compound, symmetry, theory, result, experiment
Zr₂CN, R3̄m, GGA-PBEsol, elastic stiffness constant C13 144.3 GPa; elastic stiffness constant C33 461.0 GPa; elastic stiffness constant C44 195.0 GPa; Poisson's ratio (Voigt–Reuss–Hill average) 0.210; v_L (polycrystal) 8.381 km s⁻¹; polycrystalline transverse sound velocity 5.077 km s⁻¹, -
RuRh₂Pt, I4/mmm, GGA-PBEsol, elastic stiffness constant C13 217.2 GPa; elastic stiffness constant C33 488.3 GPa; elastic stiffness constant C44 219.5 GPa; direction-averaged ω_p 7.716 eV; in-plane Drude plasma frequency 8.249 eV; c-axis Drude plasma frequency 6.518 eV, -
AcHgO₆I, P312, GGA-PBEsol, elastic stiffness constant C13 77.30 GPa; elastic stiffness constant C33 120.8 GPa; elastic stiffness constant C44 43.84 GPa; Poisson's ratio (Voigt–Reuss–Hill average) 0.367; v_L (polycrystal) 4.443 km s⁻¹; polycrystalline transverse sound velocity 2.037 km s⁻¹, -
RbKCa₂As₂, P4mm, GGA-PBEsol, elastic stiffness constant C13 16.59 GPa; elastic stiffness constant C33 37.62 GPa; elastic stiffness constant C44 5.55 GPa; Poisson's ratio (Voigt–Reuss–Hill average) 0.301; v_L (polycrystal) 3.552 km s⁻¹; polycrystalline transverse sound velocity 1.896 km s⁻¹, -
CsK2I3, P-3m1, GGA-PBEsol, elastic stiffness constant C13 9.46 GPa; elastic stiffness constant C33 15.87 GPa; elastic stiffness constant C44 9.29 GPa; Poisson's ratio (Voigt–Reuss–Hill average) 0.293; v_L (polycrystal) 2.308 km s⁻¹; polycrystalline transverse sound velocity 1.249 km s⁻¹, -
SrInAs, P3m1, GGA-PBEsol, elastic stiffness constant C13 27.39 GPa; elastic stiffness constant C33 48.02 GPa; elastic stiffness constant C44 27.72 GPa; Poisson's ratio (Voigt–Reuss–Hill average) 0.263; v_L (polycrystal) 3.599 km s⁻¹; polycrystalline transverse sound velocity 2.042 km s⁻¹, -
LaGdCo6B4, P6/mmm, GGA-PBEsol, elastic stiffness constant C13 168.3 GPa; elastic stiffness constant C33 296.7 GPa; elastic stiffness constant C44 122.5 GPa; largest normal-mode wavenumber at the simulation cell's Brillouin-zone center 638.6 cm-1; maximum site-projected spin moment 6.931 Bohr magnetons; ΔE_mix vs. P6/mmm GdCo₃B₂ and P6/mmm LaCo₃B₂ 5.840 meV atom⁻¹, -
AgAlGeSe4, I-4, GGA-PBEsol, elastic stiffness constant C13 31.10 GPa; elastic stiffness constant C33 53.63 GPa; elastic stiffness constant C44 27.92 GPa; Poisson's ratio (Voigt–Reuss–Hill average) 0.274; v_L (polycrystal) 3.497 km s⁻¹; polycrystalline transverse sound velocity 1.952 km s⁻¹, -
NaBC, P6̄m2, GGA-PBEsol, elastic stiffness constant C13 4.09 GPa; elastic stiffness constant C33 221.6 GPa; elastic stiffness constant C44 47.36 GPa; Poisson's ratio (Voigt–Reuss–Hill average) 0.187; v_L (polycrystal) 10.36 km s⁻¹; polycrystalline transverse sound velocity 6.425 km s⁻¹, -
Cd₅MgSTe₅, P3m1, GGA-PBEsol, elastic stiffness constant C13 29.45 GPa; elastic stiffness constant C33 70.46 GPa; elastic stiffness constant C44 11.09 GPa; Poisson's ratio (Voigt–Reuss–Hill average) 0.358; v_L (polycrystal) 3.332 km s⁻¹; polycrystalline transverse sound velocity 1.569 km s⁻¹, -
TaV₂C₃, P6̄m2, GGA-PBEsol, elastic stiffness constant C13 164.1 GPa; elastic stiffness constant C33 698.0 GPa; elastic stiffness constant C44 84.27 GPa; maximum site-projected spin moment 0.469 Bohr magnetons; Poisson's ratio (Voigt–Reuss–Hill average) 0.303; v_L (polycrystal) 7.286 km s⁻¹, -
Cu₂GaBS₄, I4̄2m, GGA-PBEsol, elastic stiffness constant C13 85.39 GPa; elastic stiffness constant C33 145.5 GPa; elastic stiffness constant C44 62.16 GPa; Poisson's ratio (Voigt–Reuss–Hill average) 0.307; v_L (polycrystal) 6.197 km s⁻¹; polycrystalline transverse sound velocity 3.268 km s⁻¹, -
ScPdCu, I4mm, GGA-PBEsol, elastic stiffness constant C13 100.5 GPa; elastic stiffness constant C33 213.2 GPa; elastic stiffness constant C44 53.28 GPa; direction-averaged ω_p 4.586 eV; in-plane Drude plasma frequency 4.658 eV; c-axis Drude plasma frequency 4.439 eV, -
MgInP, P3m1, GGA-PBEsol, elastic stiffness constant C13 24.28 GPa; elastic stiffness constant C33 75.01 GPa; elastic stiffness constant C44 20.10 GPa; Poisson's ratio (Voigt–Reuss–Hill average) 0.286; v_L (polycrystal) 4.320 km s⁻¹; polycrystalline transverse sound velocity 2.365 km s⁻¹, -
CaSrSeTe, R3m, WC, elastic stiffness constant C13 31.57 GPa; elastic stiffness constant C33 71.94 GPa; elastic stiffness constant C44 36.95 GPa; Poisson's ratio (Voigt–Reuss–Hill average) 0.244; v_L (polycrystal) 4.240 km s⁻¹; polycrystalline transverse sound velocity 2.468 km s⁻¹, -
KNaSbH, P3m1, HISS, elastic stiffness constant C13 2.36 GPa; elastic stiffness constant C33 25.96 GPa; elastic stiffness constant C44 2.51 GPa; Poisson's ratio (Voigt–Reuss–Hill average) 0.302; v_L (polycrystal) 2.985 km s⁻¹; polycrystalline transverse sound velocity 1.589 km s⁻¹, -
Na₂ZnSiSe₄, I4̄2m, GGA-PBEsol, elastic stiffness constant C13 13.23 GPa; elastic stiffness constant C33 95.93 GPa; elastic stiffness constant C44 14.61 GPa; Poisson's ratio (Voigt–Reuss–Hill average) 0.291, -
Be3ZnS3Se, P3m1, GGA-PBEsol, elastic stiffness constant C13 40.89 GPa; elastic stiffness constant C33 196.2 GPa; elastic stiffness constant C44 42.61 GPa; Poisson's ratio (Voigt–Reuss–Hill average) 0.254; v_L (polycrystal) 6.679 km s⁻¹; polycrystalline transverse sound velocity 3.837 km s⁻¹, -
CaMgS₂, P4/mmm, GGA-PBEsol, elastic stiffness constant C13 29.95 GPa; elastic stiffness constant C33 144.9 GPa; elastic stiffness constant C44 38.52 GPa; Poisson's ratio (Voigt–Reuss–Hill average) 0.227; v_L (polycrystal) 6.979 km s⁻¹; polycrystalline transverse sound velocity 4.150 km s⁻¹, -
InGa₄P₅, I4̄, GGA-PBEsol, elastic stiffness constant C13 58.69 GPa; elastic stiffness constant C33 125.3 GPa; elastic stiffness constant C44 61.21 GPa; Poisson's ratio (Voigt–Reuss–Hill average) 0.253; Vickers hardness H_V from an empirical formula 7.215 GPa; v_L (polycrystal) 5.778 km s⁻¹, -
Hf2SnPtS8, P3m1, rVV10, elastic stiffness constant C13 16.25 GPa; elastic stiffness constant C33 38.26 GPa; elastic stiffness constant C44 11.31 GPa; Poisson's ratio (Voigt–Reuss–Hill average) 0.246, -
Al5PSb4, I-4, GGA-PBEsol, elastic stiffness constant C13 44.61 GPa; elastic stiffness constant C33 88.41 GPa; elastic stiffness constant C44 40.46 GPa; Poisson's ratio (Voigt–Reuss–Hill average) 0.273; Vickers hardness H_V from an empirical formula 4.769 GPa; v_L (polycrystal) 5.035 km s⁻¹, -
hcp Sr, P6₃/mmc, r²SCAN, elastic stiffness constant C13 3.92 GPa; elastic stiffness constant C33 30.04 GPa; elastic stiffness constant C44 5.68 GPa; Poisson's ratio (Voigt–Reuss–Hill average) 0.263; v_L (polycrystal) 2.876 km s⁻¹; polycrystalline transverse sound velocity 1.632 km s⁻¹, "Sr (Fm-3m): longitudinal speed of sound = 2780 m/s (293 K), transverse speed of sound = 1520 m/s; Sr (α (A1), Fm-3m): Poisson's ratio = 0.28 (298 K)"
Ir₂CuAl, P4mm, GGA-PBEsol, elastic stiffness constant C13 220.6 GPa; elastic stiffness constant C33 268.8 GPa; elastic stiffness constant C44 173.2 GPa; direction-averaged ω_p 5.066 eV; in-plane Drude plasma frequency 5.878 eV; c-axis Drude plasma frequency 2.812 eV, -
NaLaTe₂, R3̄m, HSE, elastic stiffness constant C13 16.51 GPa; elastic stiffness constant C33 36.49 GPa; elastic stiffness constant C44 14.21 GPa; Poisson's ratio (Voigt–Reuss–Hill average) 0.256; v_L (polycrystal) 3.145 km s⁻¹; polycrystalline transverse sound velocity 1.801 km s⁻¹, -
CsCdP, P6₃/mmc, GAM, elastic stiffness constant C13 7.06 GPa; elastic stiffness constant C33 37.48 GPa; elastic stiffness constant C44 10.61 GPa; Poisson's ratio (Voigt–Reuss–Hill average) 0.231; v_L (polycrystal) 3.237 km s⁻¹; polycrystalline transverse sound velocity 1.914 km s⁻¹, -
Li₂InGaTe₄, I4̄2m, GGA-PBEsol, elastic stiffness constant C13 21.75 GPa; elastic stiffness constant C33 36.50 GPa; elastic stiffness constant C44 11.01 GPa; Poisson's ratio (Voigt–Reuss–Hill average) 0.329; v_L (polycrystal) 3.042 km s⁻¹; polycrystalline transverse sound velocity 1.537 km s⁻¹, -
VZn₂Ga, P4/mmm, vdW-DF2, elastic stiffness constant C13 52.91 GPa; elastic stiffness constant C33 156.9 GPa; elastic stiffness constant C44 59.03 GPa; Poisson's ratio (Voigt–Reuss–Hill average) 0.247; v_L (polycrystal) 4.910 km s⁻¹; polycrystalline transverse sound velocity 2.847 km s⁻¹, -
LiIrS₂, P3̄m1, GAM, elastic stiffness constant C13 30.69 GPa; elastic stiffness constant C33 85.71 GPa; elastic stiffness constant C44 20.58 GPa; Poisson's ratio (Voigt–Reuss–Hill average) 0.271; v_L (polycrystal) 4.262 km s⁻¹; polycrystalline transverse sound velocity 2.389 km s⁻¹, -
SnSc₄S₇, P3̄m1, rVV10, elastic stiffness constant C13 18.00 GPa; elastic stiffness constant C33 54.04 GPa; elastic stiffness constant C44 10.59 GPa; Poisson's ratio (Voigt–Reuss–Hill average) 0.286, -
AlB₂P₂Sb, P3m1, HISS, elastic stiffness constant C13 48.22 GPa; elastic stiffness constant C33 291.1 GPa; elastic stiffness constant C44 78.00 GPa; Poisson's ratio (Voigt–Reuss–Hill average) 0.200; Vickers hardness H_V from an empirical formula 13.43 GPa; v_L (polycrystal) 7.790 km s⁻¹, -
TiHfNiAu, P4mm, GGA-PBEsol, elastic stiffness constant C13 123.4 GPa; elastic stiffness constant C33 234.7 GPa; elastic stiffness constant C44 88.35 GPa; direction-averaged ω_p 3.934 eV; in-plane Drude plasma frequency 4.184 eV; c-axis Drude plasma frequency 3.378 eV, -